Calculated properties

* C$_{10}$H$_{12}$O$_{2}$S$_{4}$W (P$\bar{1}$): r2SCAN+rVV10 energy above hull 193 meV/atom, cohesive energy 4.75 eV/atom, density 2.26 g/cm³, formation energy with spin-orbit coupling -0.209 eV/atom
* In$_{2}$K$_{2}$Te$_{3}$ (C2/m): r2SCAN+rVV10 energy above hull 0.0 meV/atom, cohesive energy 2.97 eV/atom, density 4.40 g/cm³, formation energy with spin-orbit coupling -0.878 eV/atom